DFT results

DFT-LDA run on Ti3Ru2Ir (I4/mmm, No. 139) finished: density of states within about 0.4 eV of the Fermi level = 0.957 states/eV per atom
DFT-LDA run on Rh2AlInO8 (P-1, No. 2) finished: density of states within about 0.4 eV of the Fermi level = 0.574 states/eV per atom
HSE run on Ti5Co2 (C2/c), at 10 GPa (remark: doubtful: the cell's symmetry or starting geometry may have kept it from a lower structure) finished: density of states within about 0.4 eV of the Fermi level = 0.472 states/eV per atom
GGA-PBEsol run on InCuO (P2_1/m, No. 11), at 1.5 GPa finished: density of states within about 0.4 eV of the Fermi level = 0.182 states/eV per atom
GGA-PBEsol run on Sr4TiCoO8 (Cmmm, No. 65), at 4 GPa finished: density of states within about 0.4 eV of the Fermi level = 0.320 states/eV per atom, spin polarisation near the Fermi level = -70.93 %, largest spin moment on one atom = 0.687 μB
r²SCAN run on AuCu2GaTe4 (Amm2, No. 38) finished: density of states within about 0.4 eV of the Fermi level = 0.421 states/eV per atom
DFT-LDA run on V2MoO8 (C2/m, No. 12), at 8 GPa finished: density of states within about 0.4 eV of the Fermi level = 0.161 states/eV per atom
HSE run on Ta4ReTe10 (Cm, No. 8), +2% biaxial strain in the (001) plane, other dimensions held finished: density of states within about 0.4 eV of the Fermi level = 0.357 states/eV per atom
DFT-LDA run on Ti8Mn3Ag (P4/mmm, No. 123) finished: density of states within about 0.4 eV of the Fermi level = 1.233 states/eV per atom
SOGGA run on CaCuAuSn2 (P1, No. 1) finished: density of states within about 0.4 eV of the Fermi level = 0.387 states/eV per atom
DFT-LDA run on TiAu4 (Pnma) finished: density of states within about 0.4 eV of the Fermi level = 0.463 states/eV per atom
GGA-PBEsol run on Nb5Ir7 (Pmm2, No. 25), +2.4% uniaxial strain along [010], other dimensions held finished: density of states within about 0.4 eV of the Fermi level = 0.829 states/eV per atom, energy relative to the unstrained cell = 12.63 meV/atom, uniaxial stress, positive in tension = 11.02 GPa
GGA-PBEsol run on Pd12AuGe3 (P4/mmm, No. 123), on the lattice of Pd12AuSn3 finished: density of states within about 0.4 eV of the Fermi level = 0.836 states/eV per atom
WC run on Ta2NbW5 (Fmmm, No. 69) finished: density of states within about 0.4 eV of the Fermi level = 0.534 states/eV per atom
HSE run on ordered Sc4.5Al1.5N (P-3m1, No. 164), at 4 GPa (remark: doubtful: the average over energy may be far from the value at the Fermi level itself, and can even change the other way) finished: density of states within about 0.4 eV of the Fermi level = 0.623 states/eV per atom
r²SCAN run on FeCoPd4Ni10 (C2/m, No. 12), +1% uniaxial strain along [010] finished: density of states within about 0.4 eV of the Fermi level = 0.989 states/eV per atom, spin polarisation near the Fermi level = -66.54 %, largest spin moment on one atom = 3.125 μB, energy relative to the unstrained cell = 0.797 meV/atom, uniaxial stress, positive in tension = 2.024 GPa
DFT-LDA run on VGe2 (Fddd) finished: density of states within about 0.4 eV of the Fermi level = 0.548 states/eV per atom
MS-B86bl run on ordered ScTe0.75Se0.25 (Cmmm, No. 65) finished: density of states within about 0.4 eV of the Fermi level = 0.598 states/eV per atom
HSE run on In5AlP2As4 (P4mm, No. 99), +2% uniaxial strain along [110], other dimensions held finished: density of states within about 0.4 eV of the Fermi level = 0.357 states/eV per atom
r²SCAN run on MnRuCoGa (R3m, No. 160), on the lattice of MnRuIrGa (remark: doubtful) finished: density of states within about 0.4 eV of the Fermi level = 0.637 states/eV per atom, largest spin moment on one atom = 3.532 μB
N12 run on σ-Ta2Al, +1.2% biaxial strain in the (110) plane finished: density of states within about 0.4 eV of the Fermi level = 0.661 states/eV per atom
r²SCAN run on TaPb2 (Fddd, No. 70), +2% uniaxial strain along [010] finished: density of states within about 0.4 eV of the Fermi level = 0.520 states/eV per atom, energy relative to the unstrained cell = 3.708 meV/atom, uniaxial stress, positive in tension = 2.268 GPa
v2-sregTM run on Sn2SbTeSe3 (C2, No. 5) finished: density of states within about 0.4 eV of the Fermi level = 0.338 states/eV per atom
r²SCAN run on Mo4GaTe4Se4 (F-43m, No. 216), -0.75% biaxial strain in the (001) plane finished: density of states within about 0.4 eV of the Fermi level = 0.486 states/eV per atom, spin polarisation near the Fermi level = -25.23 %, largest spin moment on one atom = 0.225 μB
r²SCAN run on PbSn2HgTe4 (Imma, No. 74), Imma order with 62% unlike pairs finished: density of states within about 0.4 eV of the Fermi level = 0.325 states/eV per atom, energy relative to the P2/m order = 1.613 meV/atom
GGA-PBEsol run on W2MoCrN4 (P-62m, No. 189) finished: density of states within about 0.4 eV of the Fermi level = 0.518 states/eV per atom, spin polarisation near the Fermi level = 2.52 %, largest spin moment on one atom = 0.195 μB, energy relative to the P-6m2 order = -9.532 meV/atom
MGGAC run on Mg3Y2CuAu (C2, No. 5), C2 order finished: density of states within about 0.4 eV of the Fermi level = 0.558 states/eV per atom
optB86b-vdW run on V2Sn2S7Se (P3m1, No. 156) finished: density of states within about 0.4 eV of the Fermi level = 0.401 states/eV per atom, spin polarisation near the Fermi level = 77.38 %, largest spin moment on one atom = 1.130 μB
GGA-PBEsol run on BaNi4O7 (P6_3/m, No. 176) finished: density of states within about 0.4 eV of the Fermi level = 0.495 states/eV per atom, spin polarisation near the Fermi level = -37.14 %, largest spin moment on one atom = 1.323 μB
rev-vdW-DF2 run on ordered ZrSe1.5Te0.5 (C2/m, No. 12) finished: density of states within about 0.4 eV of the Fermi level = 0.234 states/eV per atom
r²SCAN run on HfVSi4C6 (Cm, No. 8) finished: density of states within about 0.4 eV of the Fermi level = 0.109 states/eV per atom, spin polarisation near the Fermi level = 86.66 %, largest spin moment on one atom = 0.990 μB
r²SCAN run on Hf3NbRh12 (Im-3m, No. 229), at 4 GPa finished: density of states within about 0.4 eV of the Fermi level = 0.744 states/eV per atom